When BaTiP<sub>2</sub> (barium titanium phosphide) (space group Cmme, #67) is calculated with DFT (r2SCAN), the net moment is 0.00 μB/atom. We ran DFT (r2SCAN) on Hf2SrBaN4 (space group P4mm) and found that its net moment is 0.00 μB/atom. We ran DFT (r2SCAN) on SrInRuO<sub>5</sub> (strontium indium ruthenium oxide) (space group Pna2<sub>1</sub>, #33) and found that its net moment is 0.00 μB/atom. When Sn<sub>5</sub>Si (tin silicide) (space group P-1, #2) is calculated with DFT (r2SCAN), the net moment is 0.00 μB/atom. When Ba<sub>2</sub>RhTaO<sub>6</sub> (barium rhodium tantalum oxide) (space group Fm-3m, #225) is calculated with DFT (r2SCAN), the net moment is 0.00 μB/atom. When CsLiFeCrV<sub>2</sub>O<sub>9</sub> (space group P2<sub>1</sub>/m, #11) is calculated with DFT (r2SCAN) (remark: the magnetic order is undecided), the net moment is 0.13 μB/atom. When AsSe<sub>2</sub> (space group P-1, #2) is calculated with r²SCAN+rVV10, the net moment is 0.00 μB/atom. When ZnHf<sub>2</sub>O<sub>5</sub> (zinc hafnium oxide) (space group P2<sub>1</sub>/c, #14) is calculated with DFT (r2SCAN), the net moment is 0.00 μB/atom. We ran r²SCAN+rVV10 on TiVO<sub>4</sub>(NO<sub>3</sub>) (space group P2<sub>1</sub>/m, #11) and found that its net moment is 0.00 μB/atom. We ran DFT (r2SCAN) on Ba<sub>4</sub>CuN<sub>3</sub> (barium copper nitride) (space group C2/m, #12) and found that its net moment is 0.00 μB/atom. When HfTiMn<sub>3</sub>Si (hafnium titanium manganese silicide) (space group R3m, #160) is calculated with DFT (r2SCAN), the net moment is 0.21 μB/atom. We ran r²SCAN+rVV10 on RhGa<sub>3</sub>P<sub>2</sub> (rhodium gallium phosphide) (space group I-4m2, #119) and found that its net moment is 0.00 μB/atom.